DFT results

Compound, Symmetry, Case, Method, Density of states within about 0.4 eV of the Fermi level [states/eV per atom]
AsPt3V12, Pmmm, "neutral missing vanadium atom (site 4 of 5), 32 atoms per supercell", HSE, 0.656
Zr2PdSb3, P-4m2, "Ti substituting for Zr, 25% Ti", DFT-LDA, 0.596
Mg4Ag2Cu, R-3m, "Ca substituting for Mg (11-fold site), 1 in 16", DFT-LDA, 0.335
C2N3Nb4V, P3m1, "neutral missing Nb atom (site 4 of 4), 40 atoms per supercell", HSE, 0.294